First-principles data

When a Zn atom (bonded to 4 O; 1.66 Å from the defect) at an O vacancy (charge +2; the missing O was bonded to 1 In, 1 Ga and 1 Zn; nearest metals Zn at 1.7 Å, In at 2.3 Å, Ga at 2.3 Å, Ga at 3.3 Å and Zn at 3.5 Å) in InGaZnO4 (amorphous, low density, 4.75 g/cm³) is calculated with r2SCAN (remark: not checked against measurements; a learned potential made the glass; without the cell's charged background, about 0.2 eV higher per unit of positive charge; with the core hole its sign may differ), the Zn 1s binding energy shift in the initial-state approximation, relative to the Zn mean in the pristine film is 0.73 eV and the defect-induced initial-state shift in the Zn 1s binding energy of the same atom is 0.30 eV.